Calculated properties

Task: estimate the SCAN result for LiPt4PdSb (P4/mmm) (remark: doubtful: it includes the strain energy of another functional's geometry).
Answer: ΔHf -0.43 eV atom⁻¹

Q: What does DFT-HSE06 give for BaHfAs2O8 (P-3m1) (remark: doubtful: it includes the strain energy of another functional's geometry)?
A: The ΔHf is -2.34 eV atom⁻¹.

Task: estimate the DFT-r2SCAN result for Ba2Mg6GaSi2 (Cm).
Answer: ΔHf -0.26 eV atom⁻¹

Q: What does SCAN give for KLaHf2O6 (Amm2)?
A: The ΔHf is -3.66 eV atom⁻¹.